First-principles data

barium antimonate [No. 162], +1.2% (0001) biaxial strain; CHGNet 0.3.0 (machine-learned potential) (remark: without LO-TO splitting); maximum zone-center phonon frequency (no LO-TO splitting) 564 cm⁻¹